[ωB97M-V with measured sublimation enthalpies and rev-vdW-DF2's formation energy of the solid] reaction Ti(CH3CH(CH3)O)4(g) + 5 Al(CH3)3(g) → TiAl(s) + 4 Al(CH3CH(CH3)O)(CH3)2(g) + 7/3 CH3CCH(g) + 35/6 H2(g) (remark: this method missed its lab check): reaction enthalpy at 298 K = 5.44 eV
[HSE06] near-interfacial V_O defect with one H atom added, a-Al2O3 on a-InGaZnO4, 6.6 Å into the amorphous InGaZnO4 from interface 2 (remark: one site in one model; a metastable level; the passivant doesn't stay bonded at the defect; includes a wider rearrangement of the stack; this method missed its lab check): transition level above valence band of amorphous InGaZnO4 (+2/+1) = 1.60 eV
[r2SCAN-D4/SMD//B3LYP-D4 with 12 explicit outer waters] aqueous half-reaction [Fe(NH3)2(H2O)4]³⁺ + e⁻ ⇌ [Fe(NH3)2(H2O)4]²⁺ (remark: the method's mean absolute error on like measurements is 0.30 V): standard reduction potential vs SHE = 0.25 V
[HSE06-D3(BJ)//r2SCAN+rVV10] non-crystalline Si3N4 with 4.3 surface NH2 and 4.3 surface NH per square nanometer, reaction N-H* + HfCl4 → N-HfCl3* + HCl at a full inhibitor layer of butyltrihydroxysilane (bound by Si(nBu)(OH)3 + NH2* → SiC4H11O3* + NH3; 3.4 per nm²), 1.16 nm² cell (remark: not checked against measurements; an unconfirmed saddle; its edge-sharing tetrahedra may be unusually reactive; one patch of a glass that a learned potential made; the slab has a lower form): transition-state energy (relative to the separated reactants) = 1.25 eV, activation barrier (from the adsorbed state) = 2.29 eV, shift of the transition-state energy by the inhibitor (inhibited less uninhibited surface, each at its best site) = 2.74 eV